With PBEsol, we obtain for a 2D form of SnNiO2 (remark: doubtful: it includes the strain energy of another functional's geometry) a ΔE_mix vs. isostructural 2D SnO and 2D NiO of -86.11 meV/atom.